First-principles data

BiPmBa₂O₆ (C2/m) / r²SCAN / formation energy per atom: -2.62 eV atom⁻¹
MoCeC₂ (Pnma) / r²SCAN / formation energy per atom: -0.34 eV atom⁻¹
Mo₄Cu₃O₁₂ (Im3̄) / GGA-PBEsol / formation energy per atom: -1.60 eV atom⁻¹
ZnSeO₄·H₂O (C2/c) / r2SCAN+rVV10 / formation energy per atom: -1.10 eV atom⁻¹; vs measured: formation enthalpy -983.07 kJ/mol for ZnSeO4(H2O) (298.15 K, solution calorimetry)